hexagonal titanium diboride (P6/mmm, hexagonal), gallium diffusing by the vacancy mechanism, substitutional on the Ti site, paired with V_Ti
functional: PBEsol on r²SCAN geometries
remark: not checked against measurements; may not be converged with the cell's size
solute-vacancy binding energy (positive if they attract): 0.18 eV

3.6 O atoms nm⁻² on initially bare CoSi2(111) ending in a Si-Co-Si trilayer, reaction H2O(g) → O(surface) + H2(g), in-plane supercell area: 1.10 nm2
functional: rev-vdW-DF2//r²SCAN+rVV10
remark: not checked against measurements; a rebuilt layer, which a real surface needn't reach
mean reaction energy (from zero up to this coverage): -1.07 eV